First-principles data

## C18H12CuS12 (space group P-1), (010) biaxial strain, ε = +1.5%
TM results
density of states within about 0.4 eV of the Fermi energy: 0.138 states/eV per atom

## Nb9AsO25 (space group P4/n), ε_[110] = +1.5%, uniaxial
HSEsol results
computed E_gap: 3.68 eV